Computed values

According to GGA-PBEsol, Sn on the Ge site (Sn<sub>Ge</sub>) in potassium germyl (space group Pm) (1 out of 6) has a calculated widest band gap in the vicinity of the Fermi level of 2.311 eV and a calculated energy of the lowest unoccupied state relative to the highest occupied state of 2.311 eV.

At the HSE level, the (101) surface of NiAuIn4 (space group P4/mmm) (3.7 Å film) shows an E<sub>vac</sub> − E<sub>F</sub> of 3.94 eV.